Sc6In2ON [P4/mmm] by MS1 -> DOS near E_F (about ±0.2 eV) 0.583 states/eV per atom
Fe5NiPt6 [Immm] by SevenNet-l3i5 (machine-learned potential) (remark: not the ground state) -> shear modulus (VRH average) 46.08 GPa, Young's modulus (Voigt–Reuss–Hill average) 129.0 GPa, Poisson's ratio (Hill) 0.400, longitudinal acoustic velocity (polycrystalline average) 4.284 km/s, polycrystalline transverse sound velocity 1.749 km/s, Debye temperature from elastic wave velocities 245.4 K